First-principles data

Within DD-RSH-CAM, a Sc-on-C substitution in 3C-SiC (F-43m) is found to have a shortest Sc–Si bond length, q = +4 of 2.36 Å, an off-centre displacement of the Sc atom at charge +4 of 1.10 Å, a shortest Sc–Si bond length, q = +3 of 2.35 Å, an off-centre displacement of the Sc atom at charge +3 of 1.10 Å, a shortest Sc–C bond length, q = +2 of 2.14 Å and an off-centre displacement of the Sc atom at charge +2 of 1.32 Å.

A Sc-on-Ge substitution in zinc blende Ge0.5Si0.5 was studied in hybrid DFT (HSE06), where its shortest Sc–Si bond length, q = 0 equals 2.57 Å, its off-centre displacement of the Sc atom at charge 0 equals 0.62 Å, its shortest Sc–Si bond length, q = -1 equals 2.67 Å and its off-centre displacement of the Sc atom at charge -1 equals 1.01 Å.